Calculated properties

| Formula | Space group | Functional | Remark | Result |
|---|---|---|---|---|
| Pmc21 AlGaN2(010) [wurtzite (10-10)] on P63mc GaN(10-10) | - | r2SCAN+rVV10 with HSE06 band edges | - | Ev(AlGaN2) - Ev(GaN) -0.434 eV; Ec(AlGaN2) - Ec(GaN) 0.755 eV |
| P63/mmc Zr(0001) on I41/amd YSi2(001) | - | r2SCAN+rVV10 | - | W_sep 3.50 J/m^2; shortest nearest-neighbor distance across the interface 2.61 Å; contact potential difference V_CPD -0.185 eV |
| AlGaN (Al content 68.75%)/AlN heterojunction on a (10−10) In0.14Al0.86N substrate | - | HSE06 + SOC | this method failed a lab check: barrier for holes | Ev(Al0.6875Ga0.3125N) - Ev(AlN) 0.362 eV |
| InGaN (In content 12.5%)/InAlN (In content 25%) heterojunction on a (0001) GaN substrate | - | HSE06 + SOC | - | Ec(In0.25Al0.75N) - Ec(In0.125Ga0.875N) 0.448 eV; calculated Eg(In0.125Ga0.875N) 2.75 eV; calculated Eg(In0.25Al0.75N) 3.57 eV |
| YbSi2(11-20)/La2O2S(0001) interface | - | r2SCAN+rVV10 | this method failed a lab check: work of separation | W_sep 1.27 J/m^2 |
| Im-3m Mo(110) on Cmcm Sr2Ta2O7(010) | - | r2SCAN+rVV10 | this method failed a lab check: work of separation | W_sep 1.14 J/m^2 |
| RbF(100) contacted by Al(100) | - | r2SCAN+rVV10 with HSE06 band edges | this method failed a lab check: a barrier's change between two metals on one substrate | Schottky barrier Φn 3.50 eV; Schottky barrier Φp 4.24 eV |
| HfRu2PtIn2 | P4/mmm | r2SCAN | - | density 13.17 g/cm³; E_compound − E_competing phases 74 meV per atom; atomisation energy per atom 5.43 eV/atom; DOS(EF) 0.22 per eV per atom |